Compound, Space group, System, Method, Remark, Result
HfZr2TiO8, P2, at 6 GPa, DFT (PBEsol), -, V/N 13.0 Å³/atom
Au3InSb, P2/m, "+3% uniaxial strain along [001], other dimensions held", DFT (PBEsol), doubtful, energy relative to the unstrained structure 6.858 meV per atom
Sn3Si7, I-4m2, -0.75% uniaxial strain along [001], r2SCAN meta-GGA, -, V/N 23.9 Å³/atom
Co2NiSn6, P-3m1, -, DFT (PBE), -, volumetric mass density 8.112 g/cm³; ⟨dNN⟩ 2.674 Å; a-axis lattice constant 4.423 Å; c 10.74 Å; Sn-site bond distance averaged over the first neighbor shell 2.839 Å
Ga2AlAs3, Imm2, -1.6% biaxial strain in the (001) plane, CHGNet 0.3.0 (machine-learned potential), -, V/N 23.5 Å³/atom
Sr3HfTi2O9, P4/mmm, at 4 GPa, r2SCAN meta-GGA, -, V/N 12.4 Å³/atom
SiGeC2, P-6m2, -, vdW-DF-C09, -, V/N 14.7 Å³/atom
NbWSe3Te, P3m1, "+2.25% biaxial strain in the (0001) plane, other dimensions held", PBE+D3(BJ), -, calculated energy gap 0.00 eV